{"compound": "scission of surface-bound CHC(O)O into surface-bound CO₂ and CH on Pt(111)", "method": "r²SCAN+rVV10//rev-vdW-DF2", "remark": "the same calculation in rev-vdW-DF2 missed its lab check", "E_TS − E_IS, with the adsorbed reactant as initial state [eV]": 0.71}
{"compound": "reaction Ru(C6H6)(chd)* → Ru(chd)* + C6H6* on Ru(10-11)", "system": "chd: 1,3-cyclohexadiene", "method": "rev-vdW-DF2", "remark": "this method missed its lab check; the path may rise further; only an estimate, as no saddle converged; further bonds break past the saddle", "E_TS − E_IS, with the adsorbed reactant as initial state [eV]": 0.61, "transition-state energy relative to the gas-phase reactant [eV]": -1.35}
{"compound": "CH₃CH(CH₃)OH(ads) → CH₃CH(CH₂)OH(ads) + H(ads) on Rh(111) at a CH₂CHCH₂ precoverage of 3.0 nm⁻²", "system": "in-plane cell area 1.01 nm²", "method": "optB88-vdW//rev-vdW-DF2", "remark": "the same calculation in rev-vdW-DF2 missed its lab check on clean surfaces' barriers", "E_TS − E_IS, with the adsorbed reactant as initial state [eV]": 0.98}
{"compound": "reaction Ni(tmeda)* → Ni* + tmeda* on Ni/Si-terminated NiSi(010) (axes b < a < c)", "system": "tmeda: tetramethylethylenediamine", "method": "optB88-vdW//rev-vdW-DF2", "remark": "the same calculation in rev-vdW-DF2 missed its lab check", "E_TS − E_IS, with the adsorbed reactant as initial state [eV]": 0.65}
{"compound": "dissociation of adsorbed C₂H₅ into CH₃CH* and H* on Al-terminated ZrAl₃(110) (D0₂₃ structure)", "method": "optB88-vdW//rev-vdW-DF2", "remark": "the same calculation in rev-vdW-DF2 missed its lab check", "E_TS − E_IS, with the adsorbed reactant as initial state [eV]": 1.31}
{"compound": "surface step CHCHCHCHCHCCHCH* → CHCHCCHCH* + CHCHCH* on aluminum/copper-terminated η2-CuAl(001), cell axes b < c < a", "method": "r²SCAN+rVV10//rev-vdW-DF2", "remark": "the same calculation in rev-vdW-DF2 missed its lab check; the surface itself rearranges", "E_TS − E_IS, with the adsorbed reactant as initial state [eV]": 1.07}
{"compound": "scission of surface-bound Ir(CH₂CHCH₂)(CO) into surface-bound Ir(CO) and CH₂CHCH₂ on Ir(100)", "method": "rev-vdW-DF2", "remark": "this method missed its lab check", "E_TS − E_IS, with the adsorbed reactant as initial state [eV]": 0.35}
{"compound": "reaction Ru(C₆H₆)* → Ru* + C₆H₆* on Al/Ru-terminated RuAl(110)", "method": "r²SCAN+rVV10//rev-vdW-DF2", "remark": "the same calculation in rev-vdW-DF2 missed its lab check; the slab's lower magnetic state isn't used", "E_TS − E_IS, with the adsorbed reactant as initial state [eV]": 1.02}
{"compound": "bond-breaking step CH₂CH* → CH₂* + CH* on the Al/Cu-terminated (101) slab of θ-CuAl₂", "method": "optB88-vdW//rev-vdW-DF2", "remark": "the same calculation in rev-vdW-DF2 missed its lab check; the barrier may be too low, as DFT didn't follow the whole path", "E_TS − E_IS, with the adsorbed reactant as initial state [eV]": 1.36}
{"compound": "reaction MoH2Cp2* → MoHCp2* + H* on Mo(110) precovered with 1.7 (Cp) per nm²", "system": "in-plane cell area 1.75 nm²", "method": "RPBE//rev-vdW-DF2", "remark": "an adsorbate's ring lies on the surface, and has nearly left its metal", "E_TS − E_IS, with the adsorbed reactant as initial state [eV]": 0.29}
{"compound": "surface reaction Al(CH₃)₂Cl* → Al(CH₃)₂* + Cl* over Al-terminated Al₃Ti(110) with a preadsorbed Cl density of 10.0 per nm²", "system": "in-plane cell area 1.4 nm²", "method": "optB88-vdW//rev-vdW-DF2", "remark": "the same calculation in rev-vdW-DF2 missed its lab check on clean surfaces' barriers; the surface itself rearranges; the layer rearranges into a lower form than its reference; an adsorbed state may be short-lived; counts from the reactant's rearranged layer; may include a further rebuilding of the surface; the reactant is unbound in this method, so this means little", "E_TS − E_IS, with the adsorbed reactant as initial state [eV]": 0.06}
{"compound": "the reaction SiH2Cl2* → SiH2Cl* + Cl* on Si-terminated NiSi2(111) precovered with 15.6 Ni per nm²", "system": "1.15 nm² cell", "method": "r²SCAN+rVV10//rev-vdW-DF2", "remark": "the same calculation in rev-vdW-DF2 missed its lab check on clean surfaces' barriers; an adsorbed state may be short-lived; it may split as it lands", "E_TS − E_IS, with the adsorbed reactant as initial state [eV]": 0.18}
{"compound": "the reaction SiHCl3* → SiCl3* + H* on Si-terminated Mo3Si(110) precovered with 7.4 Br per nm²", "system": "1.35 nm² cell", "method": "rev-vdW-DF2", "remark": "this method missed its lab check on clean surfaces' barriers; the layer rearranges into a higher form than its reference, and a lower one may exist; DFT didn't follow the whole path", "E_TS − E_IS, with the adsorbed reactant as initial state [eV]": 1.31, "transition-state energy relative to the gas-phase reactant [eV]": 1.00}
{"compound": "reaction Co(iPr-dad)2* → Co(CH3CH(CH3)NCHCNCH(CH3)CH3)(iPr-dad)* + H* on Si-terminated CoSi2(111) precovered with 2.0 N(CH3)2 per nm²", "system": "1.49 nm² cell, iPr-dad: 1,4-diisopropyl-1,4-diazabutadiene", "method": "rev-vdW-DF2", "remark": "this method missed its lab check on clean surfaces' barriers; the barrier may be too high, as the path starts above the reactants' lowest state", "E_TS − E_IS, with the adsorbed reactant as initial state [eV]": 0.81, "transition-state energy relative to that on the clean surface, both referenced to the gas phase [eV]": 0.40}
{"compound": "reaction RhCl(CO)2* → RhCl(CO)* + CO* on Si-terminated MnP-type RhSi(011) (axes b < a < c) precovered with 3.8 N(CH3)2 per nm²", "system": "in-plane cell area 1.58 nm²", "method": "rev-vdW-DF2", "remark": "this method missed its lab check on clean surfaces' barriers", "E_TS − E_IS, with the adsorbed reactant as initial state [eV]": 0.97, "transition-state energy relative to the gas-phase reactant [eV]": -2.36, "transition-state energy relative to that on the clean surface, both referenced to the gas phase [eV]": 0.65}
{"compound": "the reaction Si2H6* → 2 SiH3* on Co/Si-terminated CoSi(100) precovered with 1.3 iPr-amd per nm²", "system": "1.56 nm² cell, iPr-amd: N,N'-diisopropylacetamidinate", "method": "rev-vdW-DF2", "remark": "this method missed its lab check on clean surfaces' barriers; it may split as it lands; the barrier may be too high, as the path starts above the reactants' lowest state", "E_TS − E_IS, with the adsorbed reactant as initial state [eV]": 1.17}
{"compound": "AlHF₂(ads) → AlF₂(ads) + H(ads) on Al-terminated NiAl(100)", "method": "RPBE//rev-vdW-DF2", "E_TS − E_IS, with the adsorbed reactant as initial state [eV]": 0.29, "transition-state energy relative to the gas-phase reactant [eV]": -1.60}
{"compound": "SiCl₂CH₃(ads) → SiClCH₃(ads) + Cl(ads) on Si-terminated Mo₅Si₃(110)", "method": "RPBE//rev-vdW-DF2", "E_TS − E_IS, with the adsorbed reactant as initial state [eV]": 0.16}
{"compound": "Si₃H₈* dissociation to SiH₃SiH₂SiH₂* + H* on the (100) face of Ni-terminated δ-Ni₂Si, axes chosen so that b < a < c, carrying 5.7 Cl per nm²", "system": "in-plane cell area 1.05 nm²", "method": "rev-vdW-DF2", "remark": "this method missed its lab check on clean surfaces' barriers; an adsorbed state may be short-lived; it may split as it lands", "E_TS − E_IS, with the adsorbed reactant as initial state [eV]": 0.13}
{"compound": "reaction MoH2Cp2* → MoH2(cyclo[CCHCHCHCH])(Cp)* + H* on Si-terminated tetragonal MoSi2(112) precovered with 4.8 CH3 per nm²", "system": "in-plane cell area 1.65 nm²", "method": "optB88-vdW//rev-vdW-DF2", "remark": "the same calculation in rev-vdW-DF2 missed its lab check on clean surfaces' barriers", "E_TS − E_IS, with the adsorbed reactant as initial state [eV]": 1.67, "transition-state energy relative to the gas-phase reactant [eV]": 1.06}
{"compound": "the reaction Hf(NH)Br4* → Hf(NH)Br3* + Br* on Hf/N-terminated HfN(100)", "method": "rev-vdW-DF2", "remark": "this method missed its lab check", "E_TS − E_IS, with the adsorbed reactant as initial state [eV]": 0.39}
{"compound": "reaction Ni(iPr-dad)2* → Ni(CH3CH(CH3)NCHCHNC(CH3)CH3)(iPr-dad)* + H* on Al-terminated Ni2Al3(10-11)", "system": "iPr-dad: 1,4-diisopropyl-1,4-diazabutadiene", "method": "rev-vdW-DF2", "remark": "this method missed its lab check; a reactant or product has no intact minimum", "E_TS − E_IS, with the adsorbed reactant as initial state [eV]": 1.04, "transition-state energy relative to the gas-phase reactant [eV]": -1.50}
{"compound": "the reaction AlH(CH3)2* → AlH(CH3)* + CH3* on Al-terminated γ-TiAl(110) precovered with 10.2 CH3 per nm²", "system": "1.37 nm² cell", "method": "r²SCAN+rVV10//rev-vdW-DF2", "remark": "the same calculation in rev-vdW-DF2 missed its lab check on clean surfaces' barriers; the surface itself rearranges; an adsorbed state may be short-lived; it may split as it lands; the layer has a lower arrangement that the search missed; the energy of spin polarization is rev-vdW-DF2's; the layer rearranges into a higher form than its reference, and a lower one may exist; may include a further rebuilding of the surface; the slab's lower magnetic state isn't used", "E_TS − E_IS, with the adsorbed reactant as initial state [eV]": 3.08}
{"compound": "SiCl₂(ads) → SiCl(ads) + Cl(ads) on HfSi(210) (Si termination, b < c < a setting)", "method": "rev-vdW-DF2", "remark": "this method missed its lab check", "E_TS − E_IS, with the adsorbed reactant as initial state [eV]": 0.10, "transition-state energy relative to the gas-phase reactant [eV]": -2.56}
{"compound": "dissociation of adsorbed SiH₂I₂ into SiHI₂* and H* on Si-terminated WSi₂(112) (tetragonal phase) bearing 4.0 N(CH₃)₂ per nm²", "system": "in-plane cell area 1.24 nm²", "method": "RPBE//rev-vdW-DF2", "remark": "the barrier may be too low, as DFT didn't follow the whole path; the reactant is unbound in this method, so this means little", "E_TS − E_IS, with the adsorbed reactant as initial state [eV]": 1.15}
{"compound": "decomposition Ti(CH₃)Cl₂* → TiCl₂* + CH₃* on Si/Ti-terminated C54-structured TiSi₂(131) (axes a < b < c)", "method": "RPBE//rev-vdW-DF2", "E_TS − E_IS, with the adsorbed reactant as initial state [eV]": 0.45}